Pd2RuW2Si4 [P3m1, #156] / r2SCAN / density of states N(E) averaged over approximately EF ± 0.2 eV: 0.367 states/eV per atom / GH: 50.59 GPa / E_VRH: 138.2 GPa / C11: 250.4 GPa / C12: 150.8 GPa / C13: 125.0 GPa